- antifluorite lithium oxide: DFT (r2SCAN) calculated density 2.08 g cm⁻³, energy relative to competing phases -734 meV atom⁻¹, cohesive energy (E_coh) 3.98 eV per atom [experimental value: density 2 g/cm³ (293 K), cohesive energy 278.83 kcal/mol (single crystal, atomization enthalpy at 298.15 K)]
- Zr3Bi (Pm-3n): r²SCAN+rVV10 calculated density 8.81 g cm⁻³, cohesive energy (E_coh) 5.41 eV per atom, density of states at the Fermi level 1.382 per eV per atom
- Rh2IrZnAl2 (P-3m1, #164): DFT (r2SCAN) calculated density 10.79 g cm⁻³, energy relative to competing phases 1 meV atom⁻¹, cohesive energy (E_coh) 5.37 eV per atom, density of states at the Fermi level 0.18 per eV per atom
- NaYCu2P2 (P-3m1, #164): DFT (r2SCAN) calculated density 4.65 g cm⁻³, energy relative to competing phases -17 meV atom⁻¹, cohesive energy (E_coh) 4.15 eV per atom, density of states at the Fermi level 0.12 per eV per atom
- CsK3Bi3 (P63/m, #176): DFT (r2SCAN) calculated density 3.79 g cm⁻³, energy relative to competing phases 105 meV atom⁻¹, cohesive energy (E_coh) 1.85 eV per atom, density of states at the Fermi level 0.48 per eV per atom
- MoIn4S2 (P3m1, #156): r²SCAN+rVV10 calculated density 6.51 g cm⁻³, energy relative to competing phases 40 meV atom⁻¹, cohesive energy (E_coh) 3.64 eV per atom, density of states at the Fermi level 0.32 per eV per atom
- γ-germanium selenide: rev-vdW-DF2 calculated density 5.21 g cm⁻³, energy relative to competing phases 5 meV atom⁻¹ [experimental value: GeSe (orthorhombic, Pnma): density 5.6 g/cm³ (298 K)]
- Ba2PdGe3 (P6/mmm, #191): DFT (r2SCAN) calculated density 6.10 g cm⁻³, energy relative to competing phases -14 meV atom⁻¹, cohesive energy (E_coh) 4.04 eV per atom, density of states at the Fermi level 0.52 per eV per atom
- SrMg5Sb4 (P-3m1, #164): r²SCAN+rVV10 calculated density 4.14 g cm⁻³, energy relative to competing phases 8 meV atom⁻¹, cohesive energy (E_coh) 2.92 eV per atom
- Zr2Mo3Al (P63/mmc, #194): DFT (r2SCAN) calculated density 7.69 g cm⁻³, energy relative to competing phases -10 meV atom⁻¹, cohesive energy (E_coh) 5.58 eV per atom, density of states at the Fermi level 0.79 per eV per atom
- Li7Si2 (P6/mmm, #191): DFT (r2SCAN) calculated density 1.31 g cm⁻³, cohesive energy (E_coh) 2.48 eV per atom, density of states at the Fermi level 0.191 per eV per atom [experimental value: Li7Si2 (Pbam): density 1.292 g/cm³]
- RbKSiF6 (F-43m): DFT (r2SCAN) calculated density 3.16 g cm⁻³, energy relative to competing phases 5 meV atom⁻¹, cohesive energy (E_coh) 4.70 eV per atom
- LiInHPO3 (C2, #5): r²SCAN+rVV10 calculated density 3.43 g cm⁻³, energy relative to competing phases 83 meV atom⁻¹, cohesive energy (E_coh) 4.44 eV per atom
- Mg6SbPN2 (I4/mmm, #139): DFT (r2SCAN) calculated density 3.53 g cm⁻³, energy relative to competing phases 20 meV atom⁻¹, cohesive energy (E_coh) 3.38 eV per atom
- HoBiHg2O6 (R-3, #148): DFT (r2SCAN) calculated density 10.22 g cm⁻³, energy relative to competing phases 41 meV atom⁻¹
- NaBa2CuO4 (I4/mmm, #139): r²SCAN+rVV10 calculated density 5.60 g cm⁻³, energy relative to competing phases -25 meV atom⁻¹, cohesive energy (E_coh) 4.71 eV per atom
- RbAuO2 (Cmcm, #63): r²SCAN+rVV10 calculated density 6.34 g cm⁻³, cohesive energy (E_coh) 3.48 eV per atom [experimental value: density 6.2 g/cm³ (KCuO2 type, X-ray diffraction)]
- Na3InP2 (P21/c, #14): DFT (r2SCAN) calculated density 3.10 g cm⁻³, energy relative to competing phases -71 meV atom⁻¹, cohesive energy (E_coh) 2.61 eV per atom
- LiAg3Te4 (Pnma, #62): r²SCAN+rVV10 calculated density 6.76 g cm⁻³, energy relative to competing phases 24 meV atom⁻¹, cohesive energy (E_coh) 2.89 eV per atom
- Ga4Te7Cl2 (P2/m, #10): r²SCAN+rVV10 calculated density 5.15 g cm⁻³, energy relative to competing phases 11 meV atom⁻¹, cohesive energy (E_coh) 3.03 eV per atom
- BaP2O6 (P1): DFT (r2SCAN) calculated density 3.60 g cm⁻³, cohesive energy (E_coh) 5.60 eV per atom [experimental value: BaP2O6 (amorphous): density 3.66 g/cm³ (melt-quenched glass)]
- BaAu2TiS4 (I222): DFT (r2SCAN) calculated density 5.82 g cm⁻³, energy relative to competing phases 48 meV atom⁻¹, cohesive energy (E_coh) 4.39 eV per atom
- MoAlB MAB phase (Cmcm): DFT (PBEsol) calculated density 6.46 g cm⁻³, density of states at the Fermi level 0.24 per eV per atom [experimental value: density 6.373 g/cm³]
- Na2TlInTe4 (I-42m, #121): r²SCAN+rVV10 calculated density 5.86 g cm⁻³, cohesive energy (E_coh) 2.78 eV per atom
- PtMoTe (P4/nmm, #129): r²SCAN+rVV10 calculated density 11.90 g cm⁻³, energy relative to competing phases 389 meV atom⁻¹, cohesive energy (E_coh) 4.85 eV per atom, density of states at the Fermi level 0.53 per eV per atom
- TcRh3 (R-3m, #166): DFT (r2SCAN) calculated density 12.20 g cm⁻³, energy relative to competing phases 58 meV atom⁻¹, cohesive energy (E_coh) 5.73 eV per atom, density of states at the Fermi level 1.09 per eV per atom
- SmLu (Fd-3m, #227): DFT (r2SCAN) calculated density 8.64 g cm⁻³, density of states at the Fermi level 1.57 per eV per atom
- TiGeO4 (P21212, #18): DFT (PBEsol) calculated density 5.27 g cm⁻³
- aluminum antimonide (F-43m, #216): r²SCAN+rVV10 calculated density 4.23 g cm⁻³, energy relative to competing phases -238 meV atom⁻¹, cohesive energy (E_coh) 3.51 eV per atom [experimental value: density 4.26 g/cm³ (cubic, 298 K), cohesive energy 3.6 eV per atom]
- LaZnPO (P4/nmm): DFT (r2SCAN) calculated density 5.75 g cm⁻³, energy relative to competing phases -111 meV atom⁻¹, cohesive energy (E_coh) 5.00 eV per atom
- Li2NiN (P6/mmm): DFT (r2SCAN) calculated density 3.36 g cm⁻³, energy relative to competing phases 7 meV atom⁻¹, cohesive energy (E_coh) 3.53 eV per atom, density of states at the Fermi level 0.31 per eV per atom
- Nb6RuPd (Pm-3): DFT (LDA) calculated density 9.67 g cm⁻³, density of states at the Fermi level 0.89 per eV per atom